First-principles data

At the ωB97M-V/SMD//B3LYP-D4 level, the splitting of Si(OH)2F-OH at its Si-O bond by H2PO4⁻ dissolved in water (explicit solvation by 3 further H2O, 1 mol dm⁻³ etchant, by an associative mechanism) (remark: this method missed its lab check) shows a gas-phase electronic term ΔE‡_gas of the Gibbs energy of activation at 25 °C of 78.4 kJ mol⁻¹, a solvation contribution to the Gibbs free energy of activation (implicit solvent, 25 °C) of -36.2 kJ mol⁻¹, a ZPE correction to the activation free energy at 25 °C of -10.8 kJ mol⁻¹, a thermal correction to ΔH‡ at 25 °C (ZPE not included) of -0.1 kJ mol⁻¹ and an entropic barrier −TΔS‡ at 25 °C of 0.3 kJ mol⁻¹. At the ωB97M-V/SMD//B3LYP-D4 level, HF2⁻ attack on a Si(OH)2F-GeH3 cluster representing SiGe with Si–Ge bond rupture in aqueous medium (explicit solvation by 3 further H2O, 1 mol dm⁻³ etchant, by an associative mechanism) (remark: this method missed its lab check; ωB97M-V's barriers for Ge and SiGe are far above those from measured etch rates) shows a gas-phase electronic term ΔE‡_gas of the Gibbs energy of activation at 25 °C of -121.3 kJ mol⁻¹, a solvation contribution to the Gibbs free energy of activation (implicit solvent, 25 °C) of 99.7 kJ mol⁻¹, a ZPE correction to the activation free energy at 25 °C of 9.6 kJ mol⁻¹, a thermal correction to ΔH‡ at 25 °C (ZPE not included) of -1.6 kJ mol⁻¹ and an entropic barrier −TΔS‡ at 25 °C of 54.3 kJ mol⁻¹. At the ωB97M-V/SMD//B3LYP-D4 level, the aqueous cleavage of the Si-H bond of SiH(GeH3)2-H (a cluster model of SiGe) by HF with H3O⁺ (3 further explicit waters, etchant at 1 mol/L, its parts already together, direct path with no adduct) (remark: this method missed its lab check) shows a gas-phase electronic term ΔE‡_gas of the Gibbs energy of activation at 25 °C of 59.9 kJ mol⁻¹, a solvation contribution to the Gibbs free energy of activation (implicit solvent, 25 °C) of -11.9 kJ mol⁻¹, a ZPE correction to the activation free energy at 25 °C of 0.7 kJ mol⁻¹, a thermal correction to ΔH‡ at 25 °C (ZPE not included) of 1.4 kJ mol⁻¹ and an entropic barrier −TΔS‡ at 25 °C of 50.4 kJ mol⁻¹. At the ωB97M-V/SMD//B3LYP-D4 level, the aqueous cleavage of the Si-F bond of Si(OH)3-F by acid hydrolysis with H3O⁺ (1 further explicit water, etchant at 1 mol/L, associative path) (remark: this method missed its lab check; with so few waters the barrier may be far off) shows a gas-phase electronic term ΔE‡_gas of the Gibbs energy of activation at 25 °C of -25.6 kJ mol⁻¹, a solvation contribution to the Gibbs free energy of activation (implicit solvent, 25 °C) of 83.4 kJ mol⁻¹, a ZPE correction to the activation free energy at 25 °C of 9.4 kJ mol⁻¹, a thermal correction to ΔH‡ at 25 °C (ZPE not included) of -0.8 kJ mol⁻¹ and an entropic barrier −TΔS‡ at 25 °C of 44.4 kJ mol⁻¹. At the ωB97M-V/SMD//B3LYP-D4 level, the cleavage of the Ga–P bond by H3PO4 in water for the Ga(OH)2(H2O)-PH2 cluster model of GaP (1 further explicit water, [etchant] = 1 M, path with the metal binding the incoming group first) (remark: this method missed its lab check; the metal has fewer neighbors than in many solids, so may react far more easily than its film; the metal may hold too few waters; ωB97M-V's barriers on metals are below measured ones) shows a gas-phase electronic term ΔE‡_gas of the Gibbs energy of activation at 25 °C of 9.7 kJ mol⁻¹, a solvation contribution to the Gibbs free energy of activation (implicit solvent, 25 °C) of 71.4 kJ mol⁻¹, a ZPE correction to the activation free energy at 25 °C of -17.0 kJ mol⁻¹, a thermal correction to ΔH‡ at 25 °C (ZPE not included) of 0.0 kJ mol⁻¹ and an entropic barrier −TΔS‡ at 25 °C of -0.6 kJ mol⁻¹. According to ωB97M-V/SMD//B3LYP-D4, aqueous-phase B–O bond breaking in the B(OH)F-OSi(OH)3 borosilicate-glass cluster model by anionic OH⁻ with N(CH3)4⁺ (3 more waters included explicitly, 1 mol dm⁻³ etchant with its components already associated, proceeds associatively) (remark: this method missed its lab check) has a gas-phase electronic term ΔE‡_gas of the Gibbs energy of activation at 25 °C of 89.9 kJ mol⁻¹, a solvation contribution to the Gibbs free energy of activation (implicit solvent, 25 °C) of -25.9 kJ mol⁻¹, a ZPE correction to the activation free energy at 25 °C of -4.7 kJ mol⁻¹, a thermal correction to ΔH‡ at 25 °C (ZPE not included) of 1.6 kJ mol⁻¹ and an entropic barrier −TΔS‡ at 25 °C of -4.3 kJ mol⁻¹. According to ωB97M-V/SMD//B3LYP-D4, the aqueous cleavage of the Zn-O bond of Zn(OH)(H2O)2-OZn(OH)(H2O)2 (a cluster model of an oxide of In, Ga, Zn or Sn, such as IGZO or ITO) by Cl⁻ (explicit solvation by 3 further H2O, 1 mol dm⁻³ etchant, mechanism in which the metal first coordinates the new ligand) (remark: this method missed its lab check; the metal has fewer neighbors than in many solids, so may react far more easily than its film; the metal may hold too few waters; ωB97M-V's barriers on metals are below measured ones; forms with a further bridge, which can be much lower, were left out) has a gas-phase electronic term ΔE‡_gas of the Gibbs energy of activation at 25 °C of 61.8 kJ mol⁻¹, a solvation contribution to the Gibbs free energy of activation (implicit solvent, 25 °C) of -9.8 kJ mol⁻¹, a ZPE correction to the activation free energy at 25 °C of -7.8 kJ mol⁻¹, a thermal correction to ΔH‡ at 25 °C (ZPE not included) of 1.2 kJ mol⁻¹ and an entropic barrier −TΔS‡ at 25 °C of -3.2 kJ mol⁻¹. According to ωB97M-V/SMD//B3LYP-D4, the aqueous cleavage of the Si-N bond of SiF3-N(SiH3)2 (a cluster model of silicon nitride) by acetic acid (explicit solvation by 3 further H2O, 1 mol dm⁻³ etchant, by an associative mechanism) (remark: this method missed its lab check; another of the molecules may react from a side branch more easily; ωB97M-V's Si-N barriers are far below those from measured etch rates) has a gas-phase electronic term ΔE‡_gas of the Gibbs energy of activation at 25 °C of 21.2 kJ mol⁻¹, a solvation contribution to the Gibbs free energy of activation (implicit solvent, 25 °C) of -34.5 kJ mol⁻¹, a ZPE correction to the activation free energy at 25 °C of -1.4 kJ mol⁻¹, a thermal correction to ΔH‡ at 25 °C (ZPE not included) of -4.2 kJ mol⁻¹ and an entropic barrier −TΔS‡ at 25 °C of 66.1 kJ mol⁻¹.